Simulation summary

According to PBEsol, the (11-20) face of Ti4SiC2As [P-6m2] (film thickness 6.2 Å) has a surface energy per unit area of 2.42 J m⁻².

According to PBEsol, the V_{Mn}[0] defect in K4MnBr6 [R-3c] (44-atom simulation cell) has a calculated largest gap near E_F of 0.683 eV and a calculated HOMO-LUMO energy gap ΔE_HL of 0.017 eV.

According to MACE-MPA-0 (machine-learned potential), Y3GaSe2 [Immm] (remark: without LO-TO splitting) has a highest-frequency Γ mode without LO–TO splitting of 181 cm⁻¹.

According to r2SCAN+rVV10, the Ag_{Cu} defect in MgCu2In [P63/mmc] (1 of 12 replaced) has a density of electronic states g(E) within roughly 0.4 eV on either side of the Fermi level of 0.266 states/eV per atom.

According to r²SCAN, a neutral Li vacancy in Li2FeBr4 [Cmmm] (28-atom cell) (remark: doubtful) has a calculated largest gap near E_F of 0.814 eV and a calculated HOMO-LUMO energy gap ΔE_HL of 0.000 eV.

According to PBEsol, a neutral Mg vacancy in Mg2MnSe3 [Cm] (30-atom cell, from the pure elements) (remark: not the ground state; doubtful: it relaxed to a cell whose proportions differ from the given one's by over 8%) has a formation energy E_f of 3.66 eV.

According to TASK, Si substituting for P in BaMg2P2 [I4/mmm] (1 in 18) has a calculated HOMO-LUMO energy gap ΔE_HL of 0.402 eV.

According to vdW-DF2, Cd4LaLi [Pmma] (remark: doubtful: it includes the strain energy of another functional's geometry) has a formation enthalpy of -0.25 eV per atom.

At the PET-OMat-S (machine-learned potential) level, the (110) face of Pt3Au [P4/mmm] (film thickness 3.9 Å) shows a surface energy per unit area of 1.61 J m⁻².

According to r²SCAN, Nb substituting for Co in TaCo2Al [Fm-3m] (1 in 16) has a lattice parameter along the a axis of 5.963 Å, an average nearest-neighbor distance at the 8-coordinate dopant site of 2.649 Å and a relative change in volume per atom of 2.118 %.

At the rVV10 level, BiSb3S2Se4 [Pm] shows an incompressibility of 33 GPa.

At the r2SCAN+D3(BJ)-ATM level, ZrP2O6F2 [P-3m1] shows a formation enthalpy of -2.97 eV per atom.